[G0W0@ωB97X-D3(BJ)//ωB97X-D3(BJ)] gaseous Sn(hmds)(OH), name: (bis(trimethylsilyl)amido)(hydroxo)tin (remark: not checked against measurements): IE of occupied level 14, numbered from the top with degenerate levels merged = 16.1 eV, IE of occupied level 15, numbered from the top with degenerate levels merged = 16.6 eV, IE of occupied level 16, numbered from the top with degenerate levels merged = 21.7 eV, IE of occupied level 17, numbered from the top with degenerate levels merged = 22.2 eV, IE of occupied level 18, numbered from the top with degenerate levels merged = 22.7 eV, IE of occupied level 19, numbered from the top with degenerate levels merged = 24.6 eV